Calculated properties

Task: estimate the r2SCAN with half a core hole result for an O atom (neighbours Zn at 1.94 Å (which has 4 O), Zn at 1.97 Å (4 O), In at 2.17 Å (6 O)) in amorphous InGaZnO_x (In/Ga/Zn molar ratio 1/1/2) (quenched sample no. 1, free of defects, convolved with a 1 eV broadening function, energies calibrated on the observed peak of ZnO) (remark: such values missed their lab check; a learned potential made the glass).
Answer: onset of the O K-edge absorption (where the cross-section reaches 0.25 Mb) 531.19 eV, centroid of the O K-edge absorption (over 528 to 548 eV) 538.29 eV, peak energy of the O K-edge absorption (1st of 4 peaks) 533.8 eV, peak energy of the O K-edge absorption (2nd of 4 peaks) 536.1 eV, peak energy of the O K-edge absorption (3rd of 4 peaks) 537.7 eV and peak energy of the O K-edge absorption (4th of 4 peaks) 544.7 eV

Q: What does optB86b-vdW on r2SCAN geometries give for silver substituting for titanium in titanium nitride (space group No. 225) (remark: not checked against measurements)?
A: The solution energy (against bulk Ag and bulk Ti) is 6.79 eV.

Q: What does HSE06 ΔSCF on r2SCAN geometries give for an O atom (neighbours In at 2.06 Å (which has 5 O), In at 2.16 Å (5 O), In at 2.32 Å (6 O); 2.36 Å from the defect) at an O vacancy (charge +2; the missing O was bonded to 4 In; nearest metals In at 2.1 Å, In at 2.2 Å, In at 2.4 Å, In at 2.8 Å and In at 3.6 Å) in amorphous indium-zinc oxide (5:1 In:Zn) (remark: not checked against measurements; a learned potential made the glass; without the cell's charged background, about 0.2 eV higher per unit of positive charge)?
A: The core-level O 1s binding-energy shift (relative to its element's mean in the defect-free film) is -0.21 eV.

Task: estimate the HSE06 (partly with r2SCAN force constants) + T-matrix and Boltzmann transport result for tantalum substituting for aluminum in aluminum nitride (direction-averaged, q = +2, n_def = 1e20 cm⁻³, carrier-phonon scattering not included) (remark: the same calculation in r2SCAN missed its lab check on dopants that give free carriers; the defect's scattering is probably a little low).
Answer: lattice thermal conductivity at 300 K (free paths limited by boundaries to 20 nm) 27.0 W/(m K), lattice thermal conductivity at 300 K (free paths limited by boundaries to 100 nm) 51.1 W/(m K) and lattice thermal conductivity at 300 K (free paths limited by boundaries to 1000 nm) 71.8 W/(m K)